Formula  Symmetry  Case  Theory  Result
zinc silicon nitride (ZnSiN2)  R-3m  -  GW (G0W0@PBE)  calculated VBM–CBM gap 3.4 eV
ordered Sn0.1Si0.4Ge0.5  I-4  -0.5% axial strain in the [001] direction  optB86b-vdW  direction-averaged hole mass m_h (harmonic mean) 0.164 mₑ